DFT results

Cs2V5O13 [I4mm], Cl substituting for O (site 4 of 4), 1 in 26 | HSEsol | theoretical widest gap near the Fermi level 2.345 eV | theoretical gap between filled and empty levels 2.345 eV | net spin moment of the cell 3 μB | largest spin moment on one atom 0.757 μB
KLuO<sub>2</sub> [#194], V<sub>Lu</sub><sup>0</sup>, 32-atom supercell | HSE06 hybrid DFT | theoretical widest gap near the Fermi level 4.030 eV | theoretical gap between filled and empty levels 0.000 eV | net spin moment of the cell 3 μB | largest spin moment on one atom 0.439 μB
BaSr2Ti3O9 [P4/mmm] | DFT (PBEsol) | theoretical widest gap near the Fermi level 1.813 eV | theoretical gap between filled and empty levels 1.813 eV
GeSiN<sub>2</sub>O [#9] | TASK | theoretical widest gap near the Fermi level 5.635 eV | theoretical gap between filled and empty levels 5.635 eV
CsAlTe<sub>2</sub> [#15] | HSE06 hybrid DFT | theoretical widest gap near the Fermi level 2.824 eV | theoretical gap between filled and empty levels 2.824 eV
chalcopyrite silver aluminum ditelluride, As<sub>Al</sub>, site fraction 1/8 | r²SCAN+rVV10 | theoretical widest gap near the Fermi level 1.240 eV | theoretical gap between filled and empty levels 1.240 eV; vs experimental value: undoped AgAlTe2 (chalcopyrite, I-42d): band gap = 2.27 eV (direct)
ZnWO<sub>4</sub> (zinc tungsten oxide) [#13], Pt<sub>Zn</sub>, site fraction 1/4 | DFT (PBEsol) | theoretical widest gap near the Fermi level 1.168 eV | theoretical gap between filled and empty levels 0.000 eV
anatase-type tin(IV) oxide, O<sub>i</sub><sup>0</sup>, 30-atom supercell | HSE06@PBE | theoretical widest gap near the Fermi level 2.807 eV | theoretical gap between filled and empty levels 2.807 eV; vs experimental value: undoped SnO2 (phase not stated): band gap = 3.6 eV (bulk, approximate)